Simulation summary

We ran GGA-PBEsol on monoclinic Pd₃PtGe₂Ga₂ (#6) and found that its E_form is -0.6 eV/atom. We ran PET-MAD-S 1.6 (machine-learned potential) on trigonal ZnHgMgS₃ (#156) and found that its E_form is -0.8 eV/atom. We ran GGA-PBE on Sc5In2N7 (R-3m) and found that its E_form is -1.3 eV/atom. When trigonal Al₃P₂As (#156) is calculated with PBEsol+D3, the E_form is -0.5 eV/atom. When rhombohedral LiHTaNbO₆ (#146) is calculated with SevenNet-0 (machine-learned potential), the E_form is -2.2 eV/atom. We ran GGA-PBE on orthorhombic Bi₂Ba₄PN (#38) and found that its E_form is -0.6 eV/atom. We ran GGA-PBEsol on tetragonal Ni₂CuO₃ (#139) (remark: doubtful: it includes the strain energy of another functional's geometry) and found that its E_form is -0.7 eV/atom. We ran LDA on trigonal Al₂GaAs₂Sb (#156) and found that its E_form is -0.3 eV/atom.